DFT results

[r²SCAN ΔSCF on r²SCAN+rVV10 geometries] clean Ru(0001), surface Ru atom (bonded to 9 Ru, and to C of the adsorbate; level with the adsorbate-free surface's top heavy atom; one of 3 alike) beside reacted AlHMe2 (split into CH4Al (on Ru) and CH3 (on Ru)), surface concentration Γ = 0.99 nm⁻² (remark: its lab check passed, but had no case like this; other products may be lower): core-level Ru 3d5/2 binding energy (from the Fermi level, calibrated to one measured line) = 279.78 eV, core-level Ru 3d5/2 binding-energy shift (relative to the substrate's own line) = -0.22 eV, initial-state part of the Ru 3d5/2 shift (relative to the substrate's own line) = -0.15 eV, final-state (screening) part of the Ru 3d5/2 shift (relative to the substrate's own line) = -0.07 eV